Simulation summary

Within mBEEF, the V_P^0 defect in Na2AgPO4 (I-42m) (supercell size: 32 atoms) is found to have a total spin magnetic moment of the cell of 1 μ_B and a max. atomic spin moment ms of 0.324 μ_B.
Within DFT-PBEsol, the N_O defect (4-fold site) in ordered Ba0.5Ca0.5RuO4 (P-1) (substituted fraction x = 1/24) is found to have a total spin magnetic moment of the cell of 11 μ_B and a max. atomic spin moment ms of 0.858 μ_B.
A neutral Ti vacancy (next to 1 F and 5 O) in Pb2Ti4O9F2 (C2/m) (34-atom cell) was studied in r²SCAN+rVV10, where its total spin magnetic moment of the cell equals 2 μ_B and its max. atomic spin moment ms equals 0.778 μ_B.
The In_Zn defect (site 1 of 2) in ordered Mg0.25Cd0.25Zn0.5Se (P3m1) (substituted fraction x = 1/8) was studied in DFT (LDA) (remark: doubtful: the moment doesn't fit the electron count, so bands are partly filled on this k-mesh), where its total spin magnetic moment of the cell equals 0.555 μ_B and its max. atomic spin moment ms equals 0.121 μ_B.
The F_i^0 defect in tetragonal barium tungstate (supercell size: 24 atoms) was studied in DFT-r2SCAN, where its total spin magnetic moment of the cell equals 1 μ_B and its max. atomic spin moment ms equals 0.582 μ_B.
The Cl_Se defect in GaPSe4 (P-42c) (substituted fraction x = 1/32) was studied in rVV10, where its total spin magnetic moment of the cell equals 1 μ_B and its max. atomic spin moment ms equals 0.208 μ_B.
The H_O defect in cubic barium zirconate (Pm-3m) (substituted fraction x = 1/24) was studied in OFR2 (remark: doubtful), where its total spin magnetic moment of the cell equals 0.244 μ_B and its max. atomic spin moment ms equals 0.042 μ_B.
A neutral Li interstitial in K2LiSb (Cmcm) (32-atom cell) was studied in DFT-r2SCAN (remark: doubtful: the moment doesn't fit the electron count, so bands are partly filled on this k-mesh), where its total spin magnetic moment of the cell equals 0.750 μ_B and its max. atomic spin moment ms equals 0.071 μ_B.
Se substituting for Br in KSrBr3 (R-3) (4.17% Se) was studied in DFT-r2SCAN, where its total spin magnetic moment of the cell equals 1 μ_B and its max. atomic spin moment ms equals 0.767 μ_B.
A substitutional vanadium impurity at the Sc site in wolframite-type scandium tantalate (substituted fraction x = 1/4) was studied in r²SCAN+D3(BJ), where its total spin magnetic moment of the cell equals 2 μ_B and its max. atomic spin moment ms equals 1.647 μ_B.
Ge substituting for Bi in NaMnBi (P4/nmm) (1 in 8) was studied in MS-B86bl (remark: doubtful), where its total spin magnetic moment of the cell equals 0.109 μ_B and its max. atomic spin moment ms equals 3.966 μ_B.
Mn substituting for Mg in wolframite-type MgWO4 (P2/c) (1 in 4) was studied in r²SCAN+rVV10, where its total spin magnetic moment of the cell equals 5 μ_B.
The Cu_Mg defect (site 2 of 2) in MgTiSiO5 (P1) (substituted fraction x = 1/4) was studied in vdW-DF-C09, where its total spin magnetic moment of the cell equals 1 μ_B and its max. atomic spin moment ms equals 0.573 μ_B.
The V_In^0 defect (site 2 of 4) in CuIn5Se8 (C2) (supercell size: 28 atoms) was studied in WC (remark: doubtful: the moment doesn't fit the electron count, so bands are partly filled on this k-mesh), where its total spin magnetic moment of the cell equals 0.500 μ_B and its max. atomic spin moment ms equals 0.061 μ_B.
Ru substituting for Se (site 2 of 2) in γ-GaSe (R3m) (1 in 14) was studied in rVV10 (remark: doubtful: the moment doesn't fit the electron count, so bands are partly filled on this k-mesh), where its total spin magnetic moment of the cell equals 1.407 μ_B and its max. atomic spin moment ms equals 1.068 μ_B.
The In_Zn defect in ZnTiSiO5 (Cc) (substituted fraction x = 1/4) was studied in r²SCAN+D3(BJ)-ATM, where its total spin magnetic moment of the cell equals 1 μ_B and its max. atomic spin moment ms equals 0.506 μ_B.
Within DFT-PBEsol, the Mn_Ru defect in Na4RuH6 (R-3c) (substituted fraction x = 1/4) is found to have a total spin magnetic moment of the cell of 1 μ_B and a max. atomic spin moment ms of 0.892 μ_B.
The V_Fr^0 defect in FrAgS (Cmcm) (supercell size: 24 atoms) was studied in r²SCAN50 (remark: doubtful), where its total spin magnetic moment of the cell equals 0.000 μ_B and its max. atomic spin moment ms equals 0.000 μ_B.
Within B3PW91, the Pd_Si defect (site 1 of 4) in 8H-silicon carbide (Pd doping level: 12.5%) (remark: doubtful) is found to have a total spin magnetic moment of the cell of 0.400 μ_B and a max. atomic spin moment ms of 0.114 μ_B.
Within DFT-r2SCAN, the Hg_In defect (site 3 of 3) in YIn6GaN8 (P-42m) (substituted fraction x = 1/12) is found to have a total spin magnetic moment of the cell of 1 μ_B and a max. atomic spin moment ms of 0.164 μ_B.
The Ta_Ti defect in Co2TiO4 (cobalt orthotitanate) (Imma) (substituted fraction x = 1/4) was studied in r²SCAN+rVV10 (remark: not the ground state), where its total spin magnetic moment of the cell equals 23 μ_B and its max. atomic spin moment ms equals 2.597 μ_B.
The Mn_Cr defect in CrAl (Fd-3m) (substituted fraction x = 1/16) was studied in DFT-r2SCAN (remark: doubtful: the moment doesn't fit the electron count, so bands are partly filled on this k-mesh), where its total spin magnetic moment of the cell equals 0.803 μ_B and its max. atomic spin moment ms equals 3.333 μ_B.
A neutral Cr interstitial in AgTl2CrCl6 (C2/m) (30-atom cell) was studied in DFT-r2SCAN, where its total spin magnetic moment of the cell equals 15 μ_B and its max. atomic spin moment ms equals 3.463 μ_B.
Ta substituting for Sb (6-fold site) in Sb4Te3 (R-3m) (1 in 16) was studied in DFT-PBEsol (remark: doubtful: the moment doesn't fit the electron count, so bands are partly filled on this k-mesh), where its total spin magnetic moment of the cell equals 1.562 μ_B and its max. atomic spin moment ms equals 0.833 μ_B.
The V_Fe^0 defect in BaLa2FeS5 (I4/mcm) (supercell size: 36 atoms) was studied in DFT-r2SCAN, where its total spin magnetic moment of the cell equals 14 μ_B and its max. atomic spin moment ms equals 3.595 μ_B.
The Zn_Ti^0 defect (site 2 of 2) in MnZnTi2O6 (R3) (supercell size: 40 atoms) was studied in DFT-PBEsol, where its total spin magnetic moment of the cell equals 18 μ_B and its max. atomic spin moment ms equals 3.982 μ_B.
Within DFT-r2SCAN, the Cu_Ga defect in GaN (gallium nitride) (substituted fraction x = 1/18) is found to have a total spin magnetic moment of the cell of 2 μ_B and a max. atomic spin moment ms of 0.727 μ_B.
The Se_At defect in a sheet of At (astatine) (substituted fraction x = 1/32) was studied in DFT-r2SCAN, where its total spin magnetic moment of the cell equals 1 μ_B and its max. atomic spin moment ms equals 0.338 μ_B.
The V_Sb^0 defect (site 1 of 2) in Zr3Pd4Sb4 (I-42m) (supercell size: 33 atoms) was studied in revPBE0 (remark: doubtful), where its total spin magnetic moment of the cell equals 0.500 μ_B and its max. atomic spin moment ms equals 0.093 μ_B.
The Zn_Cu^0 defect in H6Cu3ZnO6Cl2 (P-3m1) (supercell size: 36 atoms) was studied in vdW-DF2, where its total spin magnetic moment of the cell equals 4.995 μ_B and its max. atomic spin moment ms equals 0.625 μ_B.
Within r²SCAN+rVV10, the V_In^0 defect (site 2 of 2) in CdIn2Se4 (cadmium indium selenide) (I-42m) (supercell size: 28 atoms) is found to have a total spin magnetic moment of the cell of 1 μ_B and a max. atomic spin moment ms of 0.253 μ_B.
The Ni_Mn defect in MnBiAsO5 (P-1) (substituted fraction x = 1/4) was studied in r²SCAN+rVV10, where its total spin magnetic moment of the cell equals 3 μ_B and its max. atomic spin moment ms equals 4.337 μ_B.